DFT results

## Ag5Cu(010) surface (Amm2, #38), 8.4 Å film
DFT (PBEsol) results
work function: 4.32 eV

## Y8Al(110) surface (I4/mmm, #139), 14.8 Å film
SCAN+rVV10 results
remark: doubtful: it includes the strain energy of another functional's geometry
surface energy: 1.16 J/m²

## Ti3Ta2NbRu6 (P-3m1, #164), Zr dopant on a Ta site (Zr_Ta), 1 in 8
hybrid DFT (HSE06) results
substitution energy: -0.76 eV

## Mg7Sc (I4/mmm, #139)
vdW-DF2 results
density of states within about 0.4 eV of the Fermi level: 0.573 states/eV per atom

## red lead (Pb3O4) (Pbam, #55), P dopant on an O site (P_O) (3-fold site), 1 in 16
MS1 results
remark: doubtful: the moment doesn't fit the electron count, so bands are partly filled on this k-mesh
net spin moment of the cell: 0.874 μB
largest spin moment on one atom: 0.187 μB

## Fe3Al (P4/mmm), Co substituting for Fe (next to 4 Al and 10 Fe), 1 in 24
DFT (PBEsol) results
substitution energy: -0.27 eV

## Ag4AlGa3Se8 (P1)
MS-B86bl results
computed band gap: 0.94 eV

## Ta2NbWC4(11-20) surface (R3m, #160), 4.7 Å film
PET-OMAD-S (machine-learned potential) results
surface energy: 3.23 J/m²

## HfAuAg (I4mm, #107), neutral missing Hf atom (V_Hf), 27-atom cell, from the pure elements
DFT (r2SCAN) results
formation energy: 0.75 eV

## Zr2TiAl3 (P63/mmc, #194), neutral missing Ti atom (V_Ti), 36-atom cell
LDA (VWN) results
remark: doubtful: the average over energy may be far from the value at the Fermi level itself, and can even change the other way
density of states within about 0.4 eV of the Fermi level: 0.899 states/eV per atom

## Nb2Se (P4/nmm, #129), two-dimensional (2D) nanosheet, 2 layers
DFT (r2SCAN) results
work function: 4.01 eV

## Sc3HfZr2Ru3Ir3 (Imm2, #44)
DFT-LDA results
remark: doubtful: it includes the strain energy of another functional's geometry
formation energy: -0.85 eV per atom

## ordered GaP0.375As0.625 (Cm, #8), neutral missing As atom (V_As) (site 2 of 5), 32-atom cell, from the pure elements
SevenNet-l3i5 (machine-learned potential) results
formation energy: 2.61 eV

## La3Mn2N5(010) surface (Immm, #71), 5.6 Å film
DFT (r2SCAN) results
remark: not the ground state; doubtful
surface energy: 1.42 J/m²

## Ta8V(110) surface (I4/mmm, #139), 13.8 Å film
hybrid DFT (HSE06) results
work function: 4.92 eV

## sodium hexachlorozirconate (Na2ZrCl6) (R-3, #148), two-dimensional (2D) nanosheet, 3 layers
DFT-LDA results
remark: doubtful
mean electron effective mass: 2.11 electron masses